According to DFT-r2SCAN, a neutral Cr-site vacancy in La<sub>2</sub>ZnCrO<sub>6</sub> (No. 148) (40-atom cell) has a calculated energy separation between the highest filled and lowest empty states of 0.000 eV. At the DFT-r2SCAN level, the (11-20) surface of LiSrP (P-6m2) (8.5 Å film) shows a surface formation energy of 0.89 J m⁻². At the DFT-r2SCAN level, a neutral Au-on-Ag antisite in Au<sub>3</sub>Ag<sub>2</sub>In (No. 59) (24-atom cell, from the pure elements) shows an E<sub>form</sub> of -0.06 eV. According to DFT-r2SCAN, the (100) face of ScCuB (No. 63) (6.8 Å film) has a vacuum work function of 4.01 eV. At the DFT-PBEsol level, the (100) face of marcasite-type NiSe<sub>2</sub> (9.7 Å film) shows a surface formation energy of 0.83 J m⁻². According to r²SCAN+SOC, a neutral Sn-on-Ag antisite in Au<sub>9</sub>Ag<sub>2</sub>Sn (No. 123) (24-atom cell) has a density of states within about 0.4 eV of the Fermi energy of 0.327 states/eV per atom. At the PET-OMAD-S (machine-learned potential) level, Sn<sub>2</sub>SiGeTe<sub>6</sub> (No. 157) (remark: doubtful: it includes the strain energy of another functional's geometry) shows a mixing energy relative to SnSiTe<sub>3</sub> and SnGeTe<sub>3</sub> in the P-31m structure of 0.095 meV/atom. According to DFT-r2SCAN, the (110) face of HfTiSi<sub>4</sub> (No. 22) (6.3 Å film) has a vacuum work function of 4.00 eV. According to optPBE-vdW, a substitutional Cu impurity at the Zn site (3-fold site) in Sr<sub>2</sub>PdZn<sub>5</sub> (No. 11) (1 in 20) (remark: doubtful: it includes the strain energy of another functional's geometry) has a substitution energy of 0.41 eV. According to DFT-PBEsol, Ca<sub>2</sub>ZnN<sub>2</sub> (No. 139) (remark: doubtful) has an average electronic part of the relative permittivity of 6.454 and an orientationally averaged refractive index in the long-wavelength limit of 2.540. According to DFT-PBEsol, a neutral Cr-on-Mn antisite in MnCr<sub>2</sub>Se<sub>4</sub> (No. 227) (28-atom cell) has a total spin moment m<sub>s</sub> of the cell of 43 μ_B and a largest atomic spin magnetic moment of 3.949 μ_B. According to HSE06+D3, Bi<sub>2</sub>Sb<sub>2</sub>SeTe<sub>5</sub> (No. 10) has an absorption edge at α = 10 μm⁻¹ of 1.331 eV, an optical reflectance for 589 nm light of 59.01 %, a refractive index at a wavelength of 589 nm of 5.804, a refractive index at a wavelength of 193 nm of 0.962 and an absorption index k at 193 nm of 1.383.